formula	system	method	remark	result
free-standing (101)-oriented anatase TiO2 film (I41/amd, 6 cation layers thick)	2×1 lateral cell (39 Å²), no adsorbates, 1 substitutional Hf at Ti sites, dopants in the film centre	one-shot HSE06 on r²SCAN+rVV10 orbitals and geometries	not checked against measurements; one-shot gaps come out too wide in this compound; the k-mesh can miss a band edge	electron affinity (face with the higher vacuum level) 4.26 eV; electron affinity (face with the lower vacuum level) 4.18 eV; calculated band gap (counting any surface states) 4.16 eV
(100)-cut slab of alpha-PbO2-type TiO2 (Pbcn) with 6 cationic layers and vacuum on both sides	top and bottom surfaces each with 1 HF added per 27 Å², Miller indices of the 4.5 × 5.5 × 4.9 Å cell	one-shot HSE06 on r²SCAN+rVV10 orbitals and geometries	not checked against measurements; sensitive to the arrangement of H; one-shot gaps come out too wide in this compound; the k-mesh can miss a band edge	electron affinity (from the bulk band edge, mean of both faces) 4.38 eV
free-standing (110) film of 10 cation layers cut from zinc blende (F-43m) GaN	6 H2O adsorbed per side per 57 Å², (2×2) surface unit cell, indices of the 4.5 × 4.5 × 4.5 Å bulk cell	r²SCAN+rVV10	not checked against measurements; some molecules are loosely bound and turn easily; sensitive to the arrangement of H; the k-mesh can miss a band edge	electron affinity (from the bulk band edge, mean of both faces) 3.09 eV
a free-standing (100) film of 6 cation layers cut from non-polar orthorhombic (Pbcn) Hf0.5Zr0.5O2	indexed on a 4.9 × 5.7 × 5.2 Å cell, Hf and Zr in alternate planes, at -3% biaxial strain, bare	HSE06 on r²SCAN+rVV10 geometries	not checked against measurements; it may have no barrier to the lower form; only metastable; the k-mesh can miss a band edge	electron affinity (from the bulk band edge, face with the higher vacuum level) 2.40 eV; electron affinity (from the bulk band edge, face with the lower vacuum level) 2.14 eV
free-standing (101)-oriented anatase TiO2 film (I41/amd, 6 cation layers thick)	2×1 lateral cell (39 Å²), no adsorbates, 1 substitutional Ge at Ti sites, dopants in the film centre	one-shot HSE06 on r²SCAN+rVV10 orbitals and geometries	not checked against measurements; one-shot gaps come out too wide in this compound; the k-mesh can miss a band edge	electron affinity (mean of both faces) 4.17 eV; calculated band gap (counting any surface states) 4.21 eV
substrate-free (01-11) slab of 6 cation planes cut from hexagonal La2O3 (space group P-3m1)	3 HF adsorbed per side per 55 Å², (2×1) surface unit cell, indices of the 3.9 × 3.9 × 6.1 Å bulk cell	one-shot HSE06 on r²SCAN+rVV10 orbitals and geometries	not checked against measurements; sensitive to the arrangement of H; the k-mesh can miss a band edge	electron affinity (from the bulk band edge, mean of both faces) 0.96 eV
a free-standing (100) film of 6 cation layers cut from θ (C2/m) Al2O3	indexed on a 11.8 × 2.9 × 5.6 Å cell, 2×1 cell, with 1 × (O replaced by 2 Cl) on each face per 33 Å² cell	one-shot HSE06 on r²SCAN+rVV10 orbitals and geometries	not checked against measurements; the k-mesh can miss a band edge	electron affinity (from the bulk band edge, mean of both faces) 3.85 eV
isolated slab with 8 metal-atom layers built from bulk ferroelectric Pca21 ZrO2 in the (101) orientation	polar axis ∥ c, 3 O removed and 3 NH put in instead at each surface of a 37 Å² cell	r²SCAN+rVV10	not checked against measurements; it may have no barrier to the lower form; sensitive to the arrangement of H; only metastable; the k-mesh can miss a band edge	electron affinity (from the bulk band edge, polarization's positive face) 0.72 eV; electron affinity (from the bulk band edge, polarization's negative face) 2.26 eV
free-standing GeO2(101) thin film (rutile, P42/mnm, 6 cation layers)	2×1 (46 Å²), 1×[O ⟶ 2 F] on each face	one-shot HSE06 on r²SCAN+rVV10 orbitals and geometries	not checked against measurements; the k-mesh can miss a band edge	electron affinity (from the bulk band edge, mean of both faces) 6.49 eV
free-standing (101)-oriented anatase TiO2 film (I41/amd, 6 cation layers thick)	2×1 cell, bare, 2 Gd_Ti + 1 V_O per 39 Å² cell, dopants in the second cation layer	one-shot HSE06 on r²SCAN+rVV10 orbitals and geometries	not checked against measurements; one-shot gaps come out too wide in this compound; the k-mesh can miss a band edge; 4f levels left out	electron affinity (face near the dopants) 3.62 eV; electron affinity (far face) 4.12 eV; calculated band gap (counting any surface states) 4.27 eV
free-standing (101)-oriented anatase TiO2 film (I41/amd, 6 cation layers thick)	2×1 cell, bare faces, 1 beryllium in place of titanium and 1 oxygen vacancy per 39 Å² cell, dopants in the middle layers	one-shot HSE06 on r²SCAN+rVV10 orbitals and geometries	not checked against measurements; one-shot gaps come out too wide in this compound; the k-mesh can miss a band edge	electron affinity (face with the higher vacuum level) 4.26 eV; electron affinity (face with the lower vacuum level) 4.08 eV; calculated band gap (counting any surface states) 4.25 eV